First-principles data

zinc-blende boron nitride, hydrogen interstitial defect, defect charge +1, conc. 1E20 cm-3, temp. 300 K, relaxation-time approx., w/o free-carrier scattering; HSE06 (partly with r2SCAN force constants) + T-matrix and Boltzmann transport (remark: the same calculation in r2SCAN missed its lab check on dopants that give free carriers; the defect's scattering is probably a little low; from a small supercell, whose images affect the defect strongly; rough, as an atom is too loosely held to be harmonic); frequency up to which the spectral thermal conductivity integrates to 50% of κ_lat 9.4 THz; phonon MFP at 50% thermal conductivity accumulation 140 nm
cubic indium(III) phosphide [F-43m], gallium incorporated on the indium sublattice, charge state 0, defect concentration 1×10²⁰ cm⁻³, T = 300 K, within the RTA; HSE06 (partly with r2SCAN force constants) + T-matrix and Boltzmann transport (remark: the same calculation in r2SCAN missed its lab check); frequency up to which the spectral thermal conductivity integrates to 50% of κ_lat 1.4 THz; phonon MFP at 50% thermal conductivity accumulation 640 nm
4H-SiC [P63mc], interstitial P, 4H polytype, charge +3, no free-carrier scattering, 1e20 defects/cm³, 300 K, relaxation-time approximation; HSE06 (partly with r2SCAN force constants) + T-matrix and Boltzmann transport (remark: the same calculation in r2SCAN missed its lab check on dopants that give free carriers; the defect's scattering is probably a little low; from a small supercell, whose images affect the defect strongly); frequency up to which the spectral thermal conductivity integrates to 50% of κ_lat 3.5 THz; phonon MFP at 50% thermal conductivity accumulation 1400 nm
zinc-blende gallium(III) arsenide [F-43m], As vacancy, defect charge +1, conc. 1E20 cm-3, temp. 300 K, relaxation-time approx., w/o free-carrier scattering; PBEsol (partly with r2SCAN force constants) + T-matrix and Boltzmann transport (remark: the same calculation in r2SCAN missed its lab check on dopants that give free carriers; the defect's scattering is probably a little low; a lower structure may have been missed; this charge state may not be the stable one); frequency up to which the spectral thermal conductivity integrates to 50% of κ_lat 1.0 THz; phonon MFP at 50% thermal conductivity accumulation 190 nm
beta-gallium(III) oxide [C2/m], iron incorporated on the gallium sublattice, octahedral Ga site, charge +2, 3 unpaired electrons, no free-carrier scattering, 1e20 defects/cm³, 300 K, relaxation-time approximation; r2SCAN + T-matrix and Boltzmann transport (remark: this method missed its lab check on dopants that give free carriers; the defect's scattering is probably a little low; leaves out scattering by the defect's spin or reorientation; the change in the bonds probably reaches beyond the atoms calculated); frequency up to which the spectral thermal conductivity integrates to 50% of κ_lat 2.1 THz; phonon MFP at 50% thermal conductivity accumulation 81 nm
wurtzite AlN [P63mc], Ir on Al's site, charge +2, no free-carrier scattering, 1e20 defects/cm³, 300 K, relaxation-time approximation; PBEsol (partly with r2SCAN force constants) + T-matrix and Boltzmann transport (remark: the same calculation in r2SCAN missed its lab check on dopants that give free carriers; the defect's scattering is probably a little low; from a small supercell, whose images affect the defect strongly); frequency up to which the spectral thermal conductivity integrates to 50% of κ_lat 6.5 THz; phonon MFP at 50% thermal conductivity accumulation 44 nm
C [Fd-3m], interstitial Fe, charge +1, 1 unpaired electron, no free-carrier scattering, 1e20 defects/cm³, 300 K, relaxation-time approximation; HSE06 (partly with r2SCAN force constants) + T-matrix and Boltzmann transport (remark: the same calculation in r2SCAN missed its lab check on dopants that give free carriers; leaves out scattering by the defect's spin or reorientation; from a small supercell, whose images affect the defect strongly); frequency up to which the spectral thermal conductivity integrates to 50% of κ_lat 3.3 THz; phonon MFP at 50% thermal conductivity accumulation 1500 nm
cubic indium(III) oxide, selenium incorporated on the oxygen sublattice, charge state 0, defect concentration 1×10²⁰ cm⁻³, T = 300 K, within the RTA; HSE06 (partly with r2SCAN force constants) + T-matrix and Boltzmann transport (remark: the same calculation in r2SCAN missed its lab check); frequency up to which the spectral thermal conductivity integrates to 50% of κ_lat 1.2 THz; phonon MFP at 50% thermal conductivity accumulation 170 nm
MgO (magnesia) [Fm-3m], arsenic incorporated on the oxygen sublattice, 300 K, defect conc. 1E20/cm3, q = +1, 2 unpaired e⁻, relaxation-time approx., excl. free-carrier scattering; r2SCAN + T-matrix and Boltzmann transport (remark: this method missed its lab check on dopants that give free carriers; the defect's scattering is probably a little low; leaves out scattering by the defect's spin or reorientation); frequency up to which the spectral thermal conductivity integrates to 50% of κ_lat 5.7 THz; phonon MFP at 50% thermal conductivity accumulation 24 nm
monoclinic hafnia, carbon incorporated on the oxygen sublattice, C relaxed away from the three-coordinate oxygen site, resembling a vacancy–interstitial complex, +4 charge state, 1×10²⁰ defects per cm³, electron–phonon scattering not included, at 300 K in the relaxation time approximation; HSE06 (partly with r2SCAN force constants) + T-matrix and Boltzmann transport (remark: the same calculation in r2SCAN missed its lab check on dopants that give free carriers; the defect's scattering is probably a little low; the host's anharmonic force constants fit less well than usual); frequency up to which the spectral thermal conductivity integrates to 50% of κ_lat 2.0 THz; phonon MFP at 50% thermal conductivity accumulation 32 nm
cubic boron arsenide [F-43m], sulfur incorporated on the arsenic sublattice, defect charge +1, conc. 1E20 cm-3, temp. 300 K, relaxation-time approx., w/o free-carrier scattering; PBEsol (partly with r2SCAN force constants) + T-matrix and Boltzmann transport (remark: the same calculation in r2SCAN missed its lab check on dopants that give free carriers); frequency up to which the spectral thermal conductivity integrates to 50% of κ_lat 3.7 THz; phonon MFP at 50% thermal conductivity accumulation 380 nm
zinc-blende aluminum arsenide [F-43m], iron incorporated on the aluminum sublattice, neutral defect with 5 unpaired electrons, concentration 1 × 10²⁰ cm⁻³, T = 300 K, RTA; PBEsol (partly with r2SCAN force constants) + T-matrix and Boltzmann transport (remark: the same calculation in r2SCAN missed its lab check; leaves out scattering by the defect's spin or reorientation); frequency up to which the spectral thermal conductivity integrates to 50% of κ_lat 1.6 THz; phonon MFP at 50% thermal conductivity accumulation 380 nm